DFT results

| crystal | space group | system | method | calculated energy gap [eV] | experimental value |
|---|---|---|---|---|---|
| rock-salt YSb | - | 3 GPa | PW91 | 0.00 | - |
| edgarbaileyite (Hg6Si2O7) | - | biaxially strained by -1% in the (010) plane | HSE06@PBE | 2.20 | - |
| Al2Ga3As3Sb2 | I-4m2 | 1.5 GPa | PBE | 0.29 | - |
| Sn2CdBaO6 | R3 | - | HSE06@PBE | 2.65 | - |
| V2PbBaSe6 | P-6m2 | - | PBE | 0.00 | - |
| beta-FeB | Pnma | - | revPBE | 0.00 | band gap 0 eV (a metal, no gap) |
| Si5C3 | Cm | -2.4% biaxial strain in the (001) plane, other dimensions held | PBEsol | 0.00 | - |
| WS2 | - | two-dimensional (2D) nanosheet, +4% in-plane biaxial strain | WC | 1.06 | - |